DFT results

[EV93] monoclinic VCaAs2O8 (C2/m), (100) facet, 8.0 Å film: magnetic moment per atom = 0.08 μB/atom
[DFT (LDA)] L12 Cu3Pd (Pm-3m), As substituting for Cu, 8.33% As: density of states within about 0.4 eV of the Fermi energy = 0.274 states/eV per atom
[DFT-PBEsol] TiCo3 (R-3m), (0001) surface, 12.3 Å film (remark: doubtful): surface energy σ = 2.57 J/m2
[DFT-r2SCAN] tetragonal Ni5Pd2Fe (I4/mmm), neutral vacancy on the Fe sublattice, 32-atom cell: density of states within about 0.4 eV of the Fermi energy = 0.890 states/eV per atom, spin polarization ratio near the Fermi energy = -61.24 %, total spin magnetic moment of the cell = 25.12 μ_B, maximum local spin moment = 3.204 μ_B
[r2SCAN+D3(BJ)] rhombohedral Ca2SCl2 (R-3m), atomically thin sheet, 1 layer: calculated min. direct gap = 4.713 eV
[vdW-DF3-opt2] rhombohedral Ca6SiGeN6 (R3): average volume per atom = 15.6 Å³/atom
[DFT-r2SCAN] rhombohedral TiZr6C7 (R-3m), neutral N at an interstitial site, 42-atom cell: density of states within about 0.4 eV of the Fermi energy = 0.192 states/eV per atom
[DFT-PBEsol] orthorhombic Ga2CaSr (Amm2), (010) facet, 8.5 Å film: mean NN distance = 2.863 Å, film thickness t from the outermost nuclear positions = 6.499 Å, smallest interatomic separation = 2.570 Å
[DFT (LDA)] ScAsTe, (010)-oriented film, about 8 Å thick (on the ordered crystal's own axes), with P for the outermost As: calculated VBM–CBM gap = 0.00 eV
[DFT-r2SCAN] rhombohedral Al2Cu4AgNi (R3m), (11-20) facet, 10.3 Å film: surface energy σ = 1.46 J/m2
[DFT-PBEsol] orthorhombic NiCoGeSi (Pmm2): magnetic moment per atom = 0.08 μB/atom
[DFT-PBEsol] tetragonal ZrHfO4 (I41/a), neutral H at an interstitial site, 24-atom cell, from the pure elements: ΔEf = 2.77 eV